First-principles data

Li32ScHf15N31 (space group #8)
functional: HSE06
computed band gap with SOC: 1.88 eV

Hf3Te (space group #129)
functional: r²SCAN+rVV10
atomic volume: 23.8 Å^3/atom

Ni4Ga3Si(01-12) surface (space group #146), without spin polarization
functional: r2SCAN
surface formation energy: 1.63 J m⁻²

Y4V3SiO16 (space group #21)
functional: r²SCAN+U
remark: the magnetic order is undecided
magnetic moment: 0.04 Bohr magnetons per atom

Ni3Ta7O20 (space group #65)
functional: r2SCAN
remark: the magnetic order is undecided
maximum atomic magnetic moment μ_max: 1.63 μB
saturation magnetic polarisation J_s: 0.03 T
magnetic energy difference ΔE = E_other − E_FM (lowest-energy other order): -3 meV per magnetic atom

Na2CaAu3As3 (space group #167)
functional: r2SCAN
D_calc: 7.35 g/cm^3
formation energy with respect to competing phases: 48 meV per atom
atomization energy per atom: 3.14 eV per atom
electronic density of states at the Fermi level N(E_F): 0.52 per eV per atom

K3LiMg4Te4Cl4 (space group #215)
functional: r²SCAN+rVV10
STH binding energy: 0.66 eV
self-trapped hole (STH) level above E_v: 1.65 eV

W3Sb2O12 (space group #164)
functional: r2SCAN
D_calc: 5.41 g/cm^3
atomization energy per atom: 5.72 eV per atom

ZrGe8Si3Se24 (space group P1)
functional: r²SCAN+rVV10
computed energy gap: 1.72 eV

Li3Mg2Zn7In3Se2S13 (space group #1)
functional: r2SCAN
bulk elastic modulus: 56 GPa

AgS (space group Pnnm)
functional: r²SCAN+rVV10
magnetic moment: 0.00 Bohr magnetons per atom

Sr5Au2O7 (space group C2/m), (11-2) surface
functional: r2SCAN
ionisation energy: 4.06 eV

Ce3Y5O13 (space group R-3), (40-41) surface
functional: PET-MAD, on structures that it relaxed and DFT didn't
remark: on (40−41), nearest to O
CH4 dissociation barrier starting from the gas-phase molecule, with energies and relaxed structures from a machine-learned interatomic potential: 0.36 eV
ΔE‡(CH4* dissociation, MLIP//MLIP): 0.68 eV
transition-state energy E_TS for dissociative adsorption of CH4 (ML force field for both relaxation and energies): 0.36 eV

LiCo3Al4 (space group #229)
functional: r2SCAN
atomic volume: 11.8 Å^3/atom

KNi2Al2Ge2SbO12 (space group #2)
functional: r²SCAN+U
average surface energy of the equilibrium crystal shape: 0.64 J m⁻²
fractional area of the dominant set of symmetry-equivalent faces on the Wulff polyhedron: 67 %
flatness of the equilibrium crystal shape: 4.03
elongation of the crystal's equilibrium form: 1.05
sphericity of the Wulff shape: 0.66
energy of formation of a 5 nm nanocrystal: -2.060 eV per atom

Mg2VF6 (space group #136)
functional: r²SCAN+U
rigidity modulus: 46 GPa
elastic modulus (E): 120 GPa

V3B7 (space group #12)
functional: r2SCAN
D_calc: 4.95 g/cm^3
formation energy with respect to competing phases: 28 meV per atom
atomization energy per atom: 6.38 eV per atom
electronic density of states at the Fermi level N(E_F): 0.35 per eV per atom

Ni5Ta3O12 (space group #161)
functional: r2SCAN
remark: the magnetic order is undecided
maximum atomic magnetic moment μ_max: 1.60 μB
saturation magnetic polarisation J_s: 0.49 T
modulus of the electron spin polarization P(E_F): 100 %
magnetic energy difference ΔE = E_other − E_FM (lowest-energy other order): 1 meV per magnetic atom

KPbBiTeO6 (space group P21)
functional: r2SCAN
computed minimum direct band gap: 2.68 eV

La7Cu16SnO32 (space group #1)
functional: HSE06
computed energy gap: 1.59 eV

Mn2Be6Si(0001) surface (space group #164)
functional: r2SCAN
surface formation energy: 1.53 J m⁻²

CuSc7O12 (space group R-3)
functional: r2SCAN
D_calc: 4.06 g/cm^3
formation energy with respect to competing phases: 52 meV per atom
atomization energy per atom: 6.71 eV per atom

KNaBiS2 (space group #2)
functional: r2SCAN
electronic contribution to the dielectric constant from r2SCAN: 4.91

Hg4Ti6Ta4O25 (space group #5)
functional: r²SCAN+U
remark: the crystal is unstable
decomposition energy per O2 released: 1.43 eV per molecule

Zr3Sn (space group Pm-3m), (211) surface
functional: r2SCAN
surface formation energy: 1.66 J m⁻²

Mo3Co3N (space group Fd-3m)
functional: r2SCAN
atomic volume: 11.9 Å^3/atom

GaGe2P (space group #160)
functional: HSE06
magnetic moment: 0.00 Bohr magnetons per atom

Ac5Ni2Pd2In (space group #63)
functional: r2SCAN
D_calc: 9.06 g/cm^3
atomization energy per atom: 4.22 eV per atom
electronic density of states at the Fermi level N(E_F): 0.697 per eV per atom

Li2H4TeO6 (space group C2/m)
functional: r²SCAN+D4
D_calc: 3.73 g/cm^3
formation energy with respect to competing phases: -4 meV per atom

Rb3Nb8O12 (space group P4mm)
functional: r2SCAN
D_calc: 5.65 g/cm^3
formation energy with respect to competing phases: 32 meV per atom
atomization energy per atom: 6.16 eV per atom
electronic density of states at the Fermi level N(E_F): 0.27 per eV per atom

TaO2I (space group Cmcm)
functional: r²SCAN+rVV10
remark: no self-trapped carrier was found
self-trapping energy E_ST for electrons: 0.00 eV

matlockite-type calcium hydride chloride
functional: r2SCAN
D_calc: 2.54 g/cm^3
atomization energy per atom: 3.65 eV per atom
expt.: density = 2.45 g/cm³ (PbClF type, 298 K)